Calculated properties

Ga4Te2SeS in P3m1, neutral S-on-Te antisite (site 2 of 2), 32-atom cell by PBE+D3(BJ) → average outward movement of the atoms coordinating the defect site -0.086 Å, greatest distance moved by any host atom 0.087 Å